DFT results

With RPBE on r2SCAN geometries, we obtain for vacancy-mediated Au diffusion in ZrSi2 (zirconium disilicide) [Cmcm, no. 63] (on Si's site, paired with a Si vacancy, axes c < a < b) (remark: the same calculation in r2SCAN missed its lab check) an Ea for diffusion at constant cv of 1.43 eV. With PBEsol on r2SCAN geometries, we obtain for vacancy-mediated Al diffusion in NbSi2 (niobium disilicide) [P6222, no. 180] (occupying the Si lattice site, associated with a missing Si atom) (remark: the same calculation in r2SCAN missed its lab check) an Ea for diffusion at constant cv of 0.82 eV. Calculations on vacancy-mediated Cr diffusion in IrO2 (iridium oxide) [P42/mnm, no. 136] (occupying the Ir lattice site, associated with a missing Ir atom) with r2SCAN (remark: this method missed its lab check) yield an Ea for diffusion at constant cv of 4.77 eV. Calculations on Zr migration by the vacancy mechanism in Nb2N [P-31m] (on Nb's site, paired with a vacancy of Nb) with optB86b-vdW on r2SCAN geometries (remark: the same calculation in r2SCAN missed its lab check) yield an Ea for diffusion at constant cv of 3.06 eV. Calculations on vacancy-mediated Ti diffusion in V2N (divanadium nitride) [P-31m, no. 162] (occupying the V lattice site, associated with a missing V atom) with RPBE on r2SCAN geometries (remark: the same calculation in r2SCAN missed its lab check; a lower path may be missing) yield an Ea for diffusion at constant cv of 2.45 eV. With optB86b-vdW on r2SCAN geometries, we obtain for Sb migration by the vacancy mechanism in Ta2C [P-3m1] (on Ta's site, paired with a vacancy of Ta) (remark: the same calculation in r2SCAN missed its lab check) an Ea for diffusion at constant cv of 2.94 eV. Calculations on Ge migration by the vacancy mechanism in MoP [P-6m2] (on Mo's site, paired with a vacancy of Mo) with RPBE on r2SCAN geometries (remark: the same calculation in r2SCAN missed its lab check; a structure wasn't relaxed in its final electronic state; an upper bound) yield an Ea for diffusion at constant cv of 3.36 eV. With RPBE on r2SCAN geometries, we obtain for vacancy-mediated Cd diffusion in TiSi2 (titanium disilicide) [Cmcm, no. 63] (on the Si site, paired with a V_Si, axes a < c < b) (remark: the same calculation in r2SCAN missed its lab check) an Ea for diffusion at constant cv of 0.69 eV. Calculations on Na migration by the vacancy mechanism in Ni2Al3 [P-3m1] (on Al's site, paired with a vacancy of Al) with PBEsol on r2SCAN geometries (remark: the same calculation in r2SCAN missed its lab check; an upper bound) yield an Ea for diffusion at constant cv of 0.58 eV. Calculations on vacancy-mediated Sn diffusion in V2AlC (vanadium aluminum carbide) [P63/mmc, no. 194] (occupying the Al lattice site, associated with a missing Al atom) with PBEsol on r2SCAN geometries (remark: the same calculation in r2SCAN missed its lab check) yield an Ea for diffusion at constant cv of 0.47 eV. Calculations on vacancy-mediated Co diffusion in HfC (hafnium carbide) [Fm-3m, no. 225] (occupying the C lattice site, associated with a missing C atom) with optB86b-vdW on r2SCAN geometries (remark: the same calculation in r2SCAN missed its lab check; a lower path may be missing) yield an Ea for diffusion at constant cv of 2.17 eV. Calculations on Y migration by the vacancy mechanism in Ti2AlC [P63/mmc] (on Al's site, paired with a vacancy of Al) with RPBE on r2SCAN geometries (remark: the same calculation in r2SCAN missed its lab check) yield an Ea for diffusion at constant cv of 0.83 eV. Calculations on vacancy-mediated Ti diffusion in IrAl [Pm-3m, no. 221] (occupying the Al lattice site, associated with a missing Al atom) with optB86b-vdW on r2SCAN geometries (remark: the same calculation in r2SCAN missed its lab check) yield an Ea for diffusion at constant cv of 3.26 eV. Calculations on vacancy-mediated Os diffusion in Mo3Al [Pm-3n, no. 223] (occupying the Mo lattice site, associated with a missing Mo atom) with RPBE on r2SCAN geometries (remark: the same calculation in r2SCAN missed its lab check; an upper bound) yield an Ea for diffusion at constant cv of 2.90 eV. With r2SCAN, we obtain for vacancy-mediated Ca diffusion in Ti5Si3 (pentatitanium trisilicide) [P63/mcm, no. 193] (occupying the Ti lattice site, associated with a missing Ti atom) (remark: this method missed its lab check; an upper bound) an Ea for diffusion at constant cv of 2.78 eV. Calculations on Os migration by the vacancy mechanism in RhAl [Pm-3m] (on Rh's site, paired with a vacancy of Rh) with optB86b-vdW on r2SCAN geometries (remark: the same calculation in r2SCAN missed its lab check) yield an Ea for diffusion at constant cv of 4.46 eV. Calculations on vacancy-mediated Pt diffusion in RhSi (rhodium silicide) [Pnma, no. 62] (substitutional on the Si site, paired with a Si vacancy, b < a < c setting) with r2SCAN (remark: this method missed its lab check; an upper bound) yield an Ea for diffusion at constant cv of 0.15 eV. Calculations on Ga migration by the vacancy mechanism in WSi2 [I4/mmm] (on Si's site, paired with a vacancy of Si) with RPBE on r2SCAN geometries (remark: the same calculation in r2SCAN missed its lab check; may not be converged with the cell's size) yield an Ea for diffusion at constant cv of 0.77 eV.